## Sc3RhGa2 (space group P4/mmm)
optB88-vdW results
density of states within about 0.2 eV of the Fermi level: 0.498 states/eV per atom

## C11b Ti2Pd, +1.5% (110) biaxial strain
HSE06 results
density of states within about 0.2 eV of the Fermi level: 0.492 states/eV per atom
mean Fermi velocity: 5.397 10⁵ m/s
energy relative to the unstrained cell: 5.709 meV/atom
mean in-plane stress, positive in tension: 3.442 GPa

## W2MoRu (space group Fm-3m)
vdW-DF3-opt1 results
density of states within about 0.2 eV of the Fermi level: 1.112 states/eV per atom
mean Fermi velocity: 3.864 10⁵ m/s

## Y2ZrP3 (space group I4/mmm), +0.5% (001) biaxial strain
N12 results
density of states within about 0.2 eV of the Fermi level: 0.251 states/eV per atom
energy relative to the unstrained cell: 0.801 meV/atom
mean in-plane stress, positive in tension: 1.479 GPa